Simulation summary

(100) surface of silicon, initially bare with p(2×2) buckled dimers, after addition of 13.5 fluorine atoms per square nanometer, one impact of a neutral 25 eV He atom, normal incidence, impact parameters 0.72 Å to F (1.0 Å above the surface) and 1.81 Å to Si (0.2 Å below), slab at 0 K, depth measured from the topmost host atom, positive inward | r2SCAN molecular dynamics (remark: one trajectory, not a mean) | distance from the projectile to its nearest atom (at 12.9 fs): 1.35 Å | distance from the projectile to its nearest atom (at 15.1 fs): 1.33 Å | distance from the projectile to its nearest atom (at 24 fs): 0.96 Å | distance from the projectile to its nearest atom (at 25.1 fs): 1.01 Å | distance from the projectile to its nearest atom (at 43.9 fs): 1.40 Å | distance from the projectile to its nearest atom (at 58.9 fs): 1.63 Å